Task: estimate the hybrid DFT (HSE06) result for La$_{4}$NS$_{3}$Cl$_{3}$ (P6$_{3}$mc, #186).
Answer: ε$_{∞}$ 4.95, optical index n 2.23, Δn 0.069, reflectance in the transparent region below the gap 0.144 and electronic polarizability volume 36.9 Å³ per formula unit

Q: What does HSE06+SOC give for holes in the valence band of Nb$_{3}$TiO$_{6}$ (R$\bar{3}$, #148)?
A: The Seebeck coefficient (1e+18 cm⁻³ doping, 900 K) is 706 μV/K, the Seebeck coefficient (1e+19 cm⁻³ doping, 900 K) is 557 μV/K, the Seebeck coefficient (1e+20 cm⁻³ doping, 900 K) is 359 μV/K and the Seebeck coefficient (1e+21 cm⁻³ doping, 900 K) is 158 μV/K.